DFT results

In3 La4 Pd2 Y8 in I4/mmm by r2SCAN meta-GGA → mean atomic volume 30.0 A^3/atom
Fe2 Ir4 Pt1 Zr1 in I4/mmm by r2SCAN meta-GGA → mean atomic volume 14.5 A^3/atom